DFT results

a bilayer of PtSSe (S-Pt-Se from the bottom) on HfS2 in AbC BcA stacking (sites lettered from the bottom, anions in capitals, strained to a common lattice) was studied in optB86b-vdW (remark: not checked against measurements; sensitive to the choice of valence shells), where its ΔE relative to AbC AbC stacking equals 27.79 meV per unit cell and its interlayer separation measured between the facing planes of atoms equals 3.011 Å.
Within r²SCAN with semicore states, an O atom (bonded to 4 In at 2.10 to 2.64 Å) in amorphous In-Ga-Zn-O (In:Ga:Zn = 3:2:1) (defect-free, melt-quenched sample 8) (remark: such values missed their lab check; a learned potential made the glass) is found to have a ¹⁷O quadrupolar coupling constant C_Q of 3.08 MHz.